TiB [Pnma], W substituting for Ti, 1 in 16 by r²SCAN+rVV10 => density of states within about 0.4 eV of the Fermi level 0.448 states/eV per atom